In3AlN2As2 (space group Cmm2) (on the lattice of In3AlN2P2) was studied in SCAN, where its average DOS within approximately ±0.2 eV of the Fermi level equals 0.105 states/eV per atom.
Within revPBE, h-boron nitride (under uniaxial strain of -2.4% in the [11-20] direction, other dimensions fixed) is found to have a CBM effective mass of 0.52 m0.